amorphous indium gallium zinc oxide (In:Ga:Zn = 4:2:3 in atomic ratio) with interstitial hydrogen, 168-atom cell, configuration 3 by HSE06 (relaxed in HSE06) (remark: a learned potential made the glass; not checked against measurements; the RPA puts such levels lower in energy) → conduction band minimum minus the (+1/-1) transition level from the lowest formation energy over sites in each charge state (only the hydride included for -1) -0.58 eV, (+1/-1) charge transition level below the conduction band minimum, between the most stable site of each charge state -0.30 eV
hydrolytic cleavage of Si(OSiH$_{3}$)(CH$_{3}$)$_{2}$-OSiH$_{3}$ (model cluster for low-k SiOCH) at its Si–O bond with the aid of H$_{3}$PO$_{4}$ in aqueous medium, reactants plus 3 explicit H2O, etchant conc. 1 M, direct non-adduct route by r²SCAN-D4/SMD//B3LYP-D4 (remark: this method missed its lab check; the change with temperature is unreliable) → log₁₀(k$_{TST}$/s⁻¹) per bond (80 °C, [etchant] = 1 M) -3.6, log₁₀(k$_{TST}$/s⁻¹) per bond (160 °C, [etchant] = 1 M) -2.4
diffusion of the Si self-interstitial along the coincidence interface of Pnma NiSi(010) with two sheets of graphene, 4:21 interface supercell, layers twisted by 12.6°, graphene lattice strained 2.4% and 1% by RPBE+D4 (remark: the same calculation in r2SCAN missed its lab check; an idealized interface; the defect's lowest form includes an antisite, and might come apart) → E$_{seg}$ relative to the same defect in bulk NiSi (negative = bound) -3.18 eV
low-density a-InGaZnO$_{4}$ model with ρ = 4.75 g·cm⁻³, Ga atom (neighbours O at 1.80, 1.83, 1.89 and 1.91 Å; nearest metal Zn at 3.04 Å; 2.96 Å from the defect) at interstitial H (charge 0; as H on metal; nearest metals In at 1.8 Å, Ga at 3.0 Å, Ga at 3.6 Å, Zn at 3.6 Å and Zn at 4.3 Å) by LAK on r²SCAN geometries (remark: a learned potential made the glass; the structure isn't a minimum in HSE06; the isotropic part lacks core polarization; this form is never the stable one in HSE06) → ⁶⁹Ga isotropic hyperfine coupling constant -44.1 MHz, smallest-magnitude principal value of the ⁶⁹Ga hyperfine tensor -41.9 MHz, principal ⁶⁹Ga HFCC (middle in magnitude) -44.5 MHz, principal ⁶⁹Ga hyperfine coupling constant of largest magnitude -45.8 MHz
Ir(cyclo[CCH2CH2CHCHCH2CH2CH])(MeCp) adsorbed on Ir(211) by rev-vdW-DF2 (remark: some starts fell apart, so it may be short-lived) → Bader charge on the adsorbate (net) -0.23 e, work function shift on adsorption at 1 adsorbate per 1.82 nm² -1.25 eV, top harmonic vibrational frequency of the adsorbed species 3113 cm-1
a 4-layer stack of InSe in AbbA CaaC AbbA BaaB stacking, sites lettered from the bottom, anions in capitals by rev-vdW-DF2 (remark: not checked against measurements) → valence band edge E$_{v}$ relative to the vacuum above the top surface -5.639 eV, E$_{C}$ − E$_{vac}$,top -5.033 eV
a-In–Ga–Zn–O with cation ratio In:Ga:Zn = 5:1:3, In atom (neighbours O at 2.04, 2.11, 2.22 and 2.23 Å; H at 1.84 Å; nearest metal In at 3.14 Å; 1.84 Å from the defect) at an O vacancy holding one H (charge -1; as H on metal; the missing O was bonded to 2 In, 1 Ga and 1 Zn; nearest metals In at 1.8 Å, In at 1.9 Å, In at 2.7 Å, In at 3.3 Å and Ga at 3.6 Å) by DFT (r2SCAN) (remark: not checked against measurements; a learned potential made the glass; it may ionize in a larger cell; metals trap two of the electrons, and in HSE06 such forms are almost never as stable as charge +1; without the cell's charged background, about 0.2 eV higher per unit of positive charge; with the core hole its sign may differ) → initial-state In 1s core-level shift (CLS) from the mean In binding energy in the defect-free film 0.17 eV, change in the atom's initial-state In 1s binding energy on introducing the defect 0.31 eV
tantalum monophosphide (TaP) [I4$_{1}$md, tetragonal], free-standing [100] NW (diameter 1.2 nm), 24 atoms per unit cell, composition Ta$_{12}$P$_{12}$, T = 300 K, transport along the wire axis by DFT (r2SCAN) (remark: not checked against measurements; magnetic here, unlike the bulk, perhaps spuriously; functionals differ widely on its moments; not relaxed again in its lowest spin state; another spin state competes; the k-mesh may miscount a channel) → ballistic-limit conductance (chemical potential shift Δμ = -0.2 eV) 3.20 G₀, ballistic-limit conductance (chemical potential shift Δμ = -0.1 eV) 4.25 G₀, ballistic-limit conductance (chemical potential shift Δμ = +0.1 eV) 4.58 G₀, ballistic-limit conductance (chemical potential shift Δμ = +0.2 eV) 4.97 G₀
adsorbate-free Mo (110) facet, I atom (bonded to 3 Mo of the surface; one of 2 alike) of reacted SiH2I2 (split into Si (on Mo), 2 × H (on Mo) and 2 × I (on Mo)), θ = 0.89 nm⁻² by RPBE ΔSCF on r²SCAN+rVV10 geometries (remark: its lab check passed, but had no case like this; other products may be lower) → I 3d5/2 binding energy (referenced to the Fermi level, calibrated to one measured line) 620.24 eV
a-In–Ga–Zn–O with cation ratio In:Ga:Zn = 3:1:1, Ga atom (bonded to 4 O; 3.83 Å from the defect) at an O vacancy (charge 0; the missing O was bonded to 2 In and 2 Zn; nearest metals In at 1.7 Å, Zn at 2.1 Å, In at 2.2 Å, Zn at 2.6 Å and Ga at 3.2 Å) by HSE06 on r²SCAN geometries (remark: such values missed their lab check; a learned potential made the glass; the sign means little, as η is near 1) → C_Q(⁷¹Ga) 22.6 MHz
slab model of the orthorhombic Pca21 HfO$_{2}$ (111) surface (free-standing, 4 cation layers), polarized along c, with F⁻ adsorbates on the positive surface and fluorine substituted for oxygen on the negative, each at a coverage of 1 per 45 Å² by r²SCAN+rVV10 (remark: not checked against measurements) → expansion (+) or contraction (−) of the 1–2 cation layer spacing relative to bulk (numbering starts at the face the polarization points toward) 0.1 %, expansion (+) or contraction (−) of the 2–3 cation layer spacing relative to bulk (numbering starts at the face the polarization points toward) 0.1 %, expansion (+) or contraction (−) of the 3–4 cation layer spacing relative to bulk (numbering starts at the face the polarization points toward) -0.4 %
Al$_{2}$O$_{3}$/Si(001), O atom (bonded to 2 Si at 1.65 to 1.66 Å with an angle of 148°; 0.2 Å into the Si from the interface) in a stack by hybrid DFT (HSE06) (remark: one small model of the interface) → net charge on O from ground-state IAO population analysis -0.89 e
the reaction Ru(Me-amd)* + H* → Ru* + HMe-amd* on Al-terminated RuAl(100), HMe-amd: N,N'-dimethylacetamidine, Me-amd: N,N'-dimethylacetamidinate by r²SCAN+rVV10//rev-vdW-DF2 (remark: the same calculation in rev-vdW-DF2 missed its lab check; the saddle is only one stage's, and another may be higher; a lower path, on which other bonds change too, may exist; DFT didn't follow the whole path) → transition-state energy relative to the separately adsorbed reactants 1.35 eV
ScAl intermetallic [Pm$\bar{3}$m, cubic], Cl bound to the Al vacancy, Cl coordination: 1 Al + 4 Sc, incl. E$_{f}$(V_Al) vs. elemental Al, Cl source: HCl, H$_{2}$ released by RPBE on rescaled r²SCAN geometries (remark: not checked against measurements) → solution energy without ZPE correction 1.43 eV, ZPE-corrected solution energy (ZPE from r2SCAN) 1.43 eV
rhombohedral barium metatitanate, Cr substitutional on Ba (Cr$_{\mathrm{Ba}}$) by DFT (r2SCAN) → r$_{min}$(Cr–O), charge state q = +4 1.54 Å, displacement of Cr from the lattice site in charge state +4 1.25 Å, r$_{min}$(Cr–O), charge state q = +3 1.54 Å, displacement of Cr from the lattice site in charge state +3 1.20 Å, r$_{min}$(Cr–O), charge state q = +1 1.85 Å, displacement of Cr from the lattice site in charge state +1 1.01 Å
amorphous SiO$_{2}$ with 4.1 OH/nm², reaction O-[C8H11O2Si]* + HfCl4 → O-HfCl3* + [C8H11O2Si]Cl at a full inhibitor layer of trimethoxy(phenyl)silane (bound by SiPh(OMe)3 + H* → SiC8H11O2* + CH4O; 2.1 per nm²), less one molecule per cell,, in-plane cell area 1.45 nm², pressure of the gas 10 Pa by transition-state theory on ωB97M-V//r²SCAN+rVV10 (remark: not checked against measurements; one patch of a glass that a learned potential made; the reference layer relaxed to a lower form; the slab has a lower form; with estimated vibrations) → base-10 logarithm of the per-site net rate in s⁻¹ at 150 °C, assuming no competing reactions -15.3, base-10 logarithm of the per-site net rate in s⁻¹ at 250 °C, assuming no competing reactions -10.0, base-10 logarithm of the per-site net rate in s⁻¹ at 350 °C, assuming no competing reactions -8.0
indium gallium oxide (amorphous, 1 In per 2 Ga), Ga atom (neighbours O at 1.85, 1.86 and 1.89 Å; nearest metal Ga at 2.99 Å; 1.91 Å from the defect) with the most spin in its sphere at an O vacancy (charge +1; the missing O was bonded to 3 Ga; nearest metals Ga at 1.9 Å, Ga at 2.0 Å, Ga at 2.5 Å, In at 3.2 Å and Ga at 3.3 Å) by HSE06 on r²SCAN geometries (remark: a learned potential made the glass; it may ionize in a larger cell; this form is never the stable one in HSE06) → s-orbital spin population in the atom's PAW sphere 0.145 electrons, p-electron spin moment of the atom within its PAW sphere 0.111 electrons, d-orbital spin population in the atom's PAW sphere 0.005 electrons
gaseous RuCpEt(CO)2, name: dicarbonyl(cyclopentadienyl)(ethyl)ruthenium by ωB97M-V//ωB97X-D3(BJ) → Ru 4d contribution to the orbital from which the electron is removed in vertical ionisation 43 %, C 2p contribution to the orbital from which the electron is removed in vertical ionisation 41 %, O 2p contribution to the orbital from which the electron is removed in vertical ionisation 10 %, r$_{rms}$ (ionized orbital, vertical ionization) 2.0 Å
amorphous Si3N4 with 4.3 NH2 and 4.3 NH per nm², reaction N-H* + AlHMe2 → N-AlMe2* + H2 (AlHMe2 = hydridodimethylaluminium), 1.16 nm² cell, gas at 10 Pa by transition-state theory on rev-vdW-DF2//r²SCAN+rVV10 (remark: this method missed its lab check on sticking probabilities; a higher saddle may lie on the way; its edge-sharing tetrahedra may be unusually reactive; one patch of a glass that a learned potential made; the slab has a lower form) → Arrhenius activation energy at 250 °C, relative to the adsorbed state 0.59 eV, common logarithm of the forward reaction rate coefficient (per second, from the adsorbed state) at 250 °C 7.3, lg(k$_{rev}$/s⁻¹), T = 250 °C 11.0, log10 of the probability of reaction per gas-surface collision at 250 °C 0.0
TiN(100) (clean surface), reaction Ru(PhEt)(Et-chd) → Ru(PhEt)* + Et-chd* (Ru(PhEt)(Et-chd) = (1-ethyl-1,4-cyclohexadiene)(ethylbenzene)ruthenium) at a full inhibitor layer of butylphosphonic acid (bound by BuPO3H2 → PC4H10O3* + ½ H2; 5.6 per nm²), less one molecule per cell,, in-plane cell area 1.78 nm², pressure of the gas 10 Pa by transition-state theory on rev-vdW-DF2//r²SCAN+rVV10 (remark: not checked against measurements; a surface atom is drawn up, over an unknown barrier; from a constrained structure, not a true saddle; its electronic state is in doubt; the final products' energy is unknown; with estimated vibrations) → base-10 logarithm of the per-site net rate in s⁻¹ at 150 °C, assuming no competing reactions -101.6, base-10 logarithm of the per-site net rate in s⁻¹ at 250 °C, assuming no competing reactions -82.5, base-10 logarithm of the per-site net rate in s⁻¹ at 350 °C, assuming no competing reactions -69.4
platinum germanide Pt$_{3}$Ge$_{2}$ [Cmcm, orthorhombic], structure optimized with r2SCAN, axes chosen so that b > c > a by LAK + Boltzmann transport with a constant mean free path (remark: not checked against measurements) → orbital magnetoresistance with the field perpendicular to the current (three-axis average, field × mean free path = 100 T nm) 1.7 %, orbital magnetoresistance with the field perpendicular to the current (three-axis average, field × mean free path = 1000 T nm) 41 %, orbital magnetoresistance with field parallel to current (average of three axes, B times mean free path = 100 T nm) 1.1 %, orbital magnetoresistance with field parallel to current (average of three axes, B times mean free path = 1000 T nm) 24 %
wurtzite ZnO(10$\bar{1}$0) (initially clean) at a coverage of 1.5 HCl/nm², reaction HCl(g) → HCl(surface, split or whole), in-plane supercell area: 1.34 nm2 by (RPA+rSE)@PBEsol//r²SCAN+rVV10 (remark: not checked against measurements) → average ΔE of reaction over the coverage range from zero to the present coverage -2.10 eV
bare MgO(100), surface O atom (bonded to 4 Mg, and to Si of the adsorbate; 0.3 Å above the adsorbate-free surface's top heavy atom) beside reacted trisilylamine (rearranged), coverage 0.71 per nm² by r²SCAN on r²SCAN+rVV10 geometries (remark: other products may be lower) → initial-state Bader charge of O (no core hole) -1.69 e, net Bader charge of the core-ionized oxygen atom, core-hole charge included -0.98 e
Si-rich a-SiN:H with 13 at.% H (Si$_{52}$N$_{56}$H$_{16}$ model), reaction Si-H + HF → Si-F + H2 of one molecule with one Si-H bond, at one 1.49 Å bond picked for a low transition state, with the attacked Si bonded to 1 H, 2 N and 1 Si, and the leaving H to 1 Si by r²SCAN+rVV10 (remark: not checked against measurements; the glass is a bond-switching model) → encounter complex energy relative to the infinitely separated molecule and glass -0.62 eV
monoclinic zirconium(IV) oxide [P2$_{1}$/c, monoclinic], Cl substitutional on O adjacent to a H interstitial (Cl$_{\mathrm{O}}$–H$_{\mathrm{i}}$), charge +2, on the O site with 3 Zr at 2.05 to 2.16 Å, atom: Cl with 5 Zr at 2.44 to 3.29 Å and 9 O at 2.64 to 3.08 Å, part of the defect by HSE06 ΔSCF on r²SCAN geometries (remark: such values missed their lab check, which had only other elements) → ΔE$_{B}$(Cl 2p) relative to Cl_O (q = +1) 0.27 eV
isolated Cu adatom on Cu(111) with 0.25 ML of Sn substituted into the surface layer by r²SCAN+rVV10 (remark: the added element's arrangement is assumed) → shortest interatomic distance to Cu at the equilibrium adsorption site (lowest in energy) 2.36 Å, adatom height at the lowest-energy site, relative to the outermost atom of the clean surface 1.09 Å, q$_{Bader}$ at the most stable adsorption site 0.05 e, magnitude of the adatom's Hirshfeld magnetic moment (spin only) at the lowest-energy site 0.00 Bohr magnetons
α-Al2O3 [R-3c], C on O's site next to Si on Al's site, charge -1, C1 symmetry, local vibrational mode: the highest of 2, mainly a stretch of Si-C by DFT (r2SCAN) (remark: its lab check passed, but had no case like this) → ω$_{harm}$ 1132 cm-1, harmonic frequency with the defect's ²⁸Si replaced by ³⁰Si 1128 cm-1, harmonic vibrational wavenumber after ¹²C → ¹³C isotopic substitution of the defect's C 1096 cm-1
a 2-atom Sb cluster on Si(111), with one H on each top Si atom, lowest form found, unreacted with the surface by rev-vdW-DF2 (remark: the same calculation in r2SCAN+rVV10 missed its lab check; rests on an intact structure that is metastable against reacting with the surface; a cluster changed between flat and heaped in this method) → cluster binding energy per atom vs. separated adatoms on the surface (positive = bound) 1.59 eV, E_(N−1) + E$_{1}$ − E$_{N}$ (adsorbed clusters and isolated adatom) 3.18 eV, per-atom atomization energy of the supported cluster, to free atoms and the bare surface 1.78 eV
dizirconium silicide (Zr$_{2}$Si) [I4/mcm, tetragonal], stoichiometric composition by r²SCAN + transition-state theory with r²SCAN vibrations (remark: this method missed its lab check on diffusion in compounds; a lower path may exist) → activation energy for net-transport (non-tracer) diffusion of Zr in the basal plane at 300 °C 5.58 eV, log10 D of Zr (D in cm²/s, net transport, not tracer) at 100 °C, perpendicular to the c axis -75.4, log10 D of Zr (D in cm²/s, net transport, not tracer) at 300 °C, perpendicular to the c axis -49.1, log10 D of Zr (D in cm²/s, net transport, not tracer) at 400 °C, perpendicular to the c axis -41.8, pre-exponential factor of the net-transport (non-tracer) diffusion coefficient of Zr in the basal plane 1 cm²/s, V$_{a}$ of basal-plane D_Zr (net-transport diffusivity, not tracer) 1.17 atomic volumes
the reaction MoH2Cp2* + H* → MoH2(Cp)* + CpH* on Si-terminated tetragonal MoSi2(112) by optB88-vdW//rev-vdW-DF2 (remark: the same calculation in rev-vdW-DF2 missed its lab check; the path may rise further; only an estimate, as no saddle converged; further bonds break past the saddle) → transition-state energy relative to the separately adsorbed reactants 1.74 eV
HN(CH$_{3}$)$_{2}$* on Co/Si-terminated CoSi$_{2}$(110) by rev-vdW-DF2 (remark: this method missed its lab check on binding energies) → Gibbs adsorption energy within the harmonic approximation at 200 °C and 10 Pa 0.09 eV, Gibbs adsorption energy within the harmonic approximation at 300 °C and 10 Pa 0.35 eV, Gibbs adsorption energy within the harmonic approximation at 400 °C and 10 Pa 0.61 eV
gaseous IrCp(NCMe), name: (acetonitrile)(cyclopentadienyl)iridium by ωB97M-V//ωB97X-D3(BJ) → energy of the relaxed cation relative to the cation at the neutral geometry -0.26 eV